{"compound": "Y2BeO4", "space_group": "Pnma", "method": "GGA-PBEsol", "net magnetic moment μ [Bohr magnetons per atom]": 0.00}
{"compound": "Rb3FeO3", "space_group": "C2/m", "method": "r2SCAN+U", "net magnetic moment μ [Bohr magnetons per atom]": 0.00}